Computed values

Crystal & Space group & Theory & Result \\
\hline
ordered Mg$_{0.25}$Hg$_{0.75}$S & P-43m & r2SCAN+rVV10 & shortest Mg–S distance 2.45 angstrom; shortest Hg–S distance 2.55 angstrom \\
L12 ThRh$_3$ & - & r2SCAN & elastic modulus c$_{11}$ 274 GPa; elastic modulus c$_{12}$ 138 GPa; elastic modulus c$_{44}$ 86.6 GPa \\